First-principles data

With r²SCAN+rVV10, we obtain for Cu2ZnGeSe2S2 [Pmn2_1] a volume of 20 Å³ per atom.
Calculations on CaCoRuO5 [P-1] with r2SCAN meta-GGA yield a volume of 12 Å³ per atom.